Calculated properties

KMo14Se4 (P4/mmm, no. 123) was studied in DFT (r2SCAN), where its cell volume per atom equals 18.3 Å3/atom.

Within RPA on RPBE's orbitals, for r2SCAN's lowest face, δ-Pd2Al3 (P-3m1, no. 164) is found to have a surface formation energy calculated within the random-phase approximation (RPA) of 1.52 J/m^2.

The (511) surface plane of Ti2Ir2PtZn (Cmmm, no. 65) was studied in DFT (r2SCAN), where its E_vac − EF equals 4.34 eV.

Within DFT (r2SCAN), Co3Ni (Pm-3m) is found to have a maximum local magnetic moment of 1.99 Bohr magnetons, a saturation magnetic polarisation Js of 1.71 T, a magnitude of the spin polarization at the Fermi level of 67 % and an energetic preference for ferromagnetism over the lowest-lying alternative ordering of 172 meV per magnetic atom.

Within DFT (r2SCAN), CsLuO2 (R-3m, no. 166) is found to have a K0 of 92 GPa.

MgBe2N2 (P-3m1) was studied in hybrid DFT (HSE06), where its Nv*K* (electrons, HSE06) equals 7, its HSE06 conduction-band effective mass in the light-mass direction equals 0.46 m_0, its largest principal electron effective mass (HSE06) equals 1.29 m_0, its min[E_CB2(k) − E_CB1(k)] for k near the CBM (HSE06) equals 2.1 eV, its assured electron Fermi-surface complexity factor Nv*K* at the HSE06 level equals 7 and its assured HSE06 electron DOS effective mass equals 2.13 m_0.

Within DFT (r2SCAN), Fe2CoB (Pnma, no. 62) is found to have a shear modulus G of 88 GPa and a modulus of elasticity of 231 GPa.

CuGaCl4 (I-4, no. 82) was studied in DFT (r2SCAN), where its ΔEf equals -1.10 eV per atom.

Zr4Mn3Fe2Ni2Ru (Amm2, no. 38) was studied in DFT (r2SCAN), where its density equals 7.88 g/cm3, its E_hull (compound itself excluded from the hull) equals 100 meV per atom, its E_coh equals 5.02 eV per atom and its D(EF) equals 0.82 per eV per atom.

Within r2SCAN+rVV10, GaAl4P5 (Cmc21) is found to have a density of 2.71 g/cm3, an E_hull (compound itself excluded from the hull) of 8 meV per atom and an E_coh of 4.26 eV per atom.

Within G0W0 from r2SCAN (with r2SCAN's spin-orbit coupling added), Sn4TeBr6 (R3, no. 146) is found to have a calculated spin-orbit-corrected G0W0 minimum direct gap of 2.70 eV and a smallest vertical gap minus band gap by single-shot GW including spin-orbit effects of 0.03 eV.

Within G0W0 from r2SCAN, Cs6HfTeF8 (Fm-3m, no. 225) is found to have a one-shot GW band gap of 4.30 eV.

CuAlMo2O8 (P-1) was studied in DFT (r2SCAN), where its K0 equals 22 GPa.

Within DFT (r2SCAN), the (10-2) surface plane of BiNbO4 (P-1, no. 2) is found to have a specific surface energy of 0.69 J/m^2.

Within DFT (r2SCAN), AuHf3N2 (P63/mmc, no. 194) is found to have a magnetic moment per atom of 0.00 μ_B/atom.

Within DFT (r2SCAN), Ba2O (P-3m1) is found to have a density of 4.91 g/cm3, an E_hull (compound itself excluded from the hull) of 171 meV per atom, an E_coh of 3.99 eV per atom and a D(EF) of 0.94 per eV per atom.